{"compound": "trigonal In3AsSb2", "space_group": "P-3m1", "system": "uniaxial [0001] strain of -1.6%", "method": "DFT (r2SCAN)", "average DOS within approximately ±0.4 eV of the Fermi level [states/eV per atom]": 0.503, "strain energy per atom [meV atom⁻¹]": 1.143, "uniaxial stress σ (positive in tension) [GPa]": -0.829}
{"compound": "Sc3Pt2Ag", "space_group": "P4/mmm", "method": "MACE-MPA-0 (machine-learned potential)", "atomic volume [Å3/atom]": 18.7}
{"compound": "trigonal KMgBiI6", "space_group": "P312", "method": "hybrid DFT (HSE06)", "calculated bandgap [eV]": 3.60}
{"compound": "CaMnAsH", "space_group": "P4/nmm", "system": "at 5 GPa", "method": "PBEsol+DMFT", "largest paramagnetic-state d-shell local moment at long times [μB]": 2.002, "largest equal-time local magnetic moment of any d shell [μB]": 2.667}